Calculated properties

compound  space group  system  functional  remark  work function [eV]
TiSn₄S₁₀ (titanium tin sulfide)  -  chlorine substituting for sulfur (Cl_{S}) (site 1 of 5) in a sheet, 10% Cl-doped  PBE  -  5.36
Cu1 P1 Si1 Zr1  P4/nmm, no. 129  (100)-oriented surface, d_slab = 3.6 Å  PBE+rVV10L  -  4.66
TaPtS3Se  Pm  sheet, 1 layer  LDA  doubtful  5.18
C1 N1 Zr2  R3̄m, no. 166  (101̄0)-oriented surface, d_slab = 5.6 Å  r2SCAN  -  3.76